| Formula | Symmetry | Functional | Remark | Result |
|---|---|---|---|---|
| VLa3PbO8 | Cmcm, #63 | DFT-r2SCAN | - | average Bader volume of Pb 22.5 Å^3; average Bader volume of La 19.0 Å^3; average Bader volume of V 7.4 Å^3; average Bader volume of O 15.3 Å^3 |
| In5AgSr2 | Cmcm, #63 | DFT-r2SCAN | - | PDOS(E_F) of strontium 4d orbitals per eV per atom of Sr 0.43; PDOS(E_F) of silver 4d orbitals per eV per atom of Ag 0.029; PDOS(E_F) of indium 5s orbitals per eV per atom of In 0.054; PDOS(E_F) of indium 5p orbitals per eV per atom of In 0.31 |
| Pt5Ti3 | Fmmm, #69 | DFT-r2SCAN | - | average Bader charge of Ti 1.52 e; average Bader charge of Pt -0.91 e |
| Cu8Rb3S6 | C2/m, #12 | DFT-r2SCAN | - | elastic constant C46 2.0 GPa |
| C7H4O3Pb | P2_1/c, #14 | r2SCAN with spin–orbit coupling | - | spin-splitting energy ΔE (VB) 0.00 meV; linear spin-splitting coefficient for holes 0.00 eV Å; energy separation of the spin-split conduction bands 0.00 meV; conduction-band spin-splitting coefficient α 0.00 eV Å |
| PtTmAs | P6_3/mmc, #194 | DFT-r2SCAN | - | reflectance at 450 nm 41 %; reflectance at 550 nm 42 %; reflectance at 633 nm 48 %; reflectance at 650 nm 49 % |
| β-LiNaSO4 | P31c, #159 | DFT-r2SCAN | - | shortest S–O distance 1.47 angstrom; shortest Li–O distance 1.90 angstrom; shortest Na–O distance 2.35 angstrom |
| AlNi3Sc2 | P6_3/mmc, #194 | DFT-r2SCAN | - | absolute value of the nuclear quadrupole coupling constant of nickel 7.23 MHz; Ni NQR frequency ν_NQR (highest line) 3.61 MHz; main component V_zz of the EFG tensor at Al -1.02 ×10²¹ V/m²; asymmetry parameter η of the Al EFG tensor 0.00; absolute value of the nuclear quadrupole coupling constant of aluminum 3.61 MHz; Al NQR frequency ν_NQR (highest line) 1.08 MHz |
| Bi3Pd12Ti | P4/mmm, #123 | DFT-r2SCAN | - | L* value 84; a* coordinate in CIELAB color space -1; CIELAB yellow-blue coordinate b* 2; chroma (C*_ab) 2 |
| PdFe4Ni4S8 | F-43m, #216 | DFT-r2SCAN | metallic, and in good metals electrons carry most of the heat | ratio of bulk modulus to shear modulus 2.72; longitudinal sound velocity v_L 4.96 km/s; transverse acoustic velocity 2.46 km/s; average elastic wave velocity v_m 2.76 km/s; Debye temperature 326 K; theoretical minimum κ_L 0.86 W/(m K) |
| AlCuSi | F-43m, #216 | DFT-HSE06 | - | computed band gap E_g 0.00 eV |
| Bi3AuPd4Sr2 | P-4m2, #115 | r2SCAN+rVV10 | - | volume per atom 24.0 Å³/atom |
| Bi2Sr3Ba3N2 | P6_3/mmc, #194 | r2SCAN+rVV10 | - | ratio of bulk modulus to shear modulus 1.24; longitudinal sound velocity v_L 3.67 km/s; transverse acoustic velocity 2.28 km/s; average elastic wave velocity v_m 2.52 km/s; Debye temperature 239 K; theoretical minimum κ_L 0.47 W/(m K) |
| Pu3TlK4Se8 | R-3m, #166 | r2SCAN+rVV10 | - | μ_0M_s 0.35 T; spin polarization of the density of states at the Fermi level 87 % |
| ZnCuNb | P2_1/m, #11 | DFT-r2SCAN | - | hyperbolic window width 0.00 eV; ⟨ε_2^inter⟩ (800–2500 nm) 48 |
| InSc3Li4S8 | R-3m, #166 | DFT-r2SCAN | - | shortest Sc–S distance 2.59 angstrom; shortest In–S distance 2.62 angstrom; shortest Li–S distance 2.64 angstrom |
| InNa5Cl6 | C2/m, #12 | r2SCAN+rVV10 | - | ΔE_hull 42 meV/atom; cohesive energy 3.26 eV per atom; mass per unit volume 2.61 g/cm³ |
| ZnCdO2 | Pc, #7 | DFT-r2SCAN | - | average Bader volume of Cd 14.4 Å^3; average Bader volume of Zn 10.6 Å^3; average Bader volume of O 12.7 Å^3 |
| AgCu2Pd3 | P4/mmm, #123 | DFT-r2SCAN | metallic, and in good metals electrons carry most of the heat | electronic thermal conductivity from the Wiedemann–Franz law at room temperature 190 W/(m K); ratio of bulk modulus to shear modulus 4.04; longitudinal sound velocity v_L 4.43 km/s; transverse acoustic velocity 1.91 km/s; average elastic wave velocity v_m 2.16 km/s; Debye temperature 266 K; theoretical minimum κ_L 0.78 W/(m K) |
| AlRu6Si5 | Immm, #71 | DFT-r2SCAN | - | unscreened free-electron (Drude) plasma energy 5.98 eV; smallest eigenvalue of the unscreened plasma frequency tensor 5.91 eV; ħω of the lowest plasmon 23.94 eV; percentage of solar radiation absorbed by an opaque slab 49 %; luminous transmittance of a 10 nm thick film 37 %; hyperbolic window width 0.00 eV |
| Ba10N5AtBr4 | R-3m, #166 | r2SCAN+rVV10 | - | number of electrons in occupied 4p states per Br atom 5.7; bromine 4p band centre (filled states only, valence band top at zero) -4.20 eV |
| Na5LiO2Se | P4/mmm | DFT-r2SCAN | - | formation energy -1.39 eV per atom |
| CaLaIrCu | Amm2 | DFT-r2SCAN | - | ⟨ε_2^inter⟩ (800–2500 nm) 27 |
| PtPdY2 | P2_1/m, #11 | DFT-r2SCAN | - | optical absorption per unit volume of a small spherical particle in water between 400 and 700 nm 20 μm²/μm³; optical absorption per unit volume of a small spherical particle in water between 700 and 1350 nm 7.7 μm²/μm³ |
| Rb4Sb2S5 | Cm | r2SCAN+rVV10 | - | conduction-band density-of-states effective mass 2.0 m₀; conduction band effective density of states N_c at room temperature 6.9e+19 per cm³; E_CB2 − E_CB1 0.35 eV; hole effective mass 1.7 m₀; hole density-of-states effective mass 1.7 m₀; effective density of states at the valence band edge at room temperature 5.5e+19 per cm³ |
| Fe2Ra2O5 | P4/mmm, #123 | r2SCAN+U | - | magnetic moment per atom 0.00 μB per atom |
| MoBe2CsF8 | R-3, #148 | r2SCAN+U shifted to the HSE06 gap | - | ordinary-ray index of refraction at a wavelength of 589 nm 1.47; refractive index n in the crystallographic c direction at λ = 589 nm 1.48 |
| BiNa2K4Sb | P-6m2, #187 | r2SCAN+rVV10 | - | computed direct gap E_g,dir with spin-orbit coupling included 0.15 eV |
| AlGa6Zn | Amm2, #38 | DFT-r2SCAN | - | reflectance at 450 nm 85 %; reflectance at 550 nm 84 %; reflectance at 633 nm 80 %; reflectance at 650 nm 80 % |
| SnAuCe | P6_3mc, #186 | DFT-r2SCAN | - | formation energy -0.90 eV per atom |
| Ni2Y3Ge4 | C2/m, #12 | DFT-r2SCAN | - | PDOS(E_F) of yttrium 4d orbitals per eV per atom of Y 0.54; PDOS(E_F) of nickel 3d orbitals per eV per atom of Ni 0.60; PDOS(E_F) of germanium 4s orbitals per eV per atom of Ge 0.017; PDOS(E_F) of germanium 4p orbitals per eV per atom of Ge 0.22 |
| PuPa2SrO8 | I-4m2, #119 | DFT-r2SCAN | - | magnitude of m_s(Pu) with SOC 3.47 Bohr magnetons; net spin magnetic moment including spin–orbit interaction 3.85 μB per formula unit |